Computed values

According to rev-vdW-DF2, an ordered monolayer of the aminosilane C16H37NSi (O-H* + R-SiMe2(NMe2) → O-SiMe2R* + HNMe2, R = dodecyl) on hydroxylated wurtzite ZnO(0001), with 5.6 bridging OH per nm² (2.22 molecules/nm², 2 per cell) (remark: not checked against measurements; the polar slab has an unscreened field) has a reaction energy per molecule (from the uncoated surface and the gas, negative if favourable) of -1.61 eV and a reaction energy per area (from the uncoated surface and the gas, negative if favourable) of -3.6 eV/nm².
At the r²SCAN+rVV10 on rev-vdW-DF2 geometries level, an ordered monolayer of the amine C12H27N (R-NH2 → RNH2*, R = dodecyl) on clean MgO(100) (3.25 molecules/nm², 2 per cell) (remark: not checked against measurements) shows a reaction energy per molecule (from the uncoated surface and the gas, negative if favourable) of -1.63 eV.
According to rev-vdW-DF2, an ordered monolayer of the sulfonic acid C12H26O3S (R-SO3H → RSO3* + H*, R = dodecyl, H* on a surface anion) on rutile TiO₂, clean (110) surface (2.61 molecules/nm², 1 per cell) (remark: not checked against measurements; sensitive to the slab's thickness) has a reaction energy per molecule (from the uncoated surface and the gas, negative if favourable) of -3.03 eV and a reaction energy per area (from the uncoated surface and the gas, negative if favourable) of -7.9 eV/nm².
At the rev-vdW-DF2 level, an ordered monolayer of the phosphonic acid C2H7O3P (R-PO(OH)2 → RPO3H* + ½ H2, R = ethyl) on bare Pt(111) substrate (4.28 molecules/nm², 2 per cell) (remark: not checked against measurements) shows a reaction energy per molecule (from the uncoated surface and the gas, negative if favourable) of -0.94 eV, a reaction energy per area (from the uncoated surface and the gas, negative if favourable) of -4.0 eV/nm² and a work function of the uncoated surface of 5.99 eV.
According to optB88-vdW on rev-vdW-DF2 geometries, an ordered monolayer of the carboxylic acid C7H6O2 (R-COOH → RCOO* + ½ H2, R = phenyl) on clean NiAl(110) (4.33 molecules/nm², 2 per cell) (remark: not checked against measurements) has a reaction energy per molecule (from the uncoated surface and the gas, negative if favourable) of -2.17 eV.
According to r²SCAN+rVV10 on rev-vdW-DF2 geometries, an ordered monolayer of C6H6O (R-OH → RO* + ½ H2, R = phenyl) on bare Ta(110) substrate (4.35 molecules/nm², 2 per cell) (remark: not checked against measurements; a ring has leant over, and binds through its carbons) has a reaction energy per molecule (from the uncoated surface and the gas, negative if favourable) of -3.09 eV.
According to BEEF-vdW on rev-vdW-DF2 geometries, an ordered monolayer of the amine C18H39N (R-NH2 → RNH2*, R = octadecyl) on bare Au(111) (5.49 molecules per nm², 2 per cell) (remark: not checked against measurements; without the herringbone reconstruction; not every molecule is bonded to the surface) has a reaction energy per molecule (from the uncoated surface and the gas, negative if favourable) of -1.44 eV.
According to rev-vdW-DF2, an ordered monolayer of the thiol C2H6S (R-SH → RS* + H*, R = ethyl, H* on a surface anion) on clean GaN(101̄0) (2.43 molecules/nm², 2 per cell) (remark: not checked against measurements) has a reaction energy per molecule (from the uncoated surface and the gas, negative if favourable) of -2.81 eV and a reaction energy per area (from the uncoated surface and the gas, negative if favourable) of -6.8 eV/nm².
At the rev-vdW-DF2 level, an ordered monolayer of the carboxylic acid C13H23F3O2 (R-COOH → RCOO* + ½ H2, R = 12,12,12-trifluorododecyl) on bare Rh(111) substrate (4.6 molecules/nm², 2 per cell) (remark: not checked against measurements) shows a reaction energy per molecule (from the uncoated surface and the gas, negative if favourable) of -1.78 eV, a reaction energy per area (from the uncoated surface and the gas, negative if favourable) of -8.2 eV/nm² and a work function of the uncoated surface of 5.46 eV.
At the rev-vdW-DF2 level, an ordered monolayer of the amine C6H7N (R-NH2 → RNH2*, R = phenyl) on unpassivated (010) face of β-Ga₂O₃ (4.37 molecules/nm², 3 per cell) (remark: not checked against measurements; the uncoated surface has a lower, rebuilt form) shows a reaction energy per molecule (from the uncoated surface and the gas, negative if favourable) of -1.67 eV and a reaction energy per area (from the uncoated surface and the gas, negative if favourable) of -7.3 eV/nm².
According to rev-vdW-DF2, an ordered monolayer of the alkyne C12H5F17 (R-C≡CH → RCC* + ½ H2, R = 1H,1H,2H,2H-perfluorodecyl) on bare Ru(0001) (2.27 molecules per nm², 1 per cell) (remark: not checked against measurements) has a reaction energy per molecule (from the uncoated surface and the gas, negative if favourable) of -3.19 eV, a reaction energy per area (from the uncoated surface and the gas, negative if favourable) of -7.2 eV/nm² and a work function of the uncoated surface of 5.34 eV.
At the BEEF-vdW on rev-vdW-DF2 geometries level, an ordered monolayer of the alcohol C4H10O (R-OH → RO* + ½ H2, R = butyl) on bare Ag(111) substrate (3.97 molecules/nm², 2 per cell) (remark: not checked against measurements) shows a reaction energy per molecule (from the uncoated surface and the gas, negative if favourable) of 0.28 eV and a work function of the uncoated surface of 4.64 eV.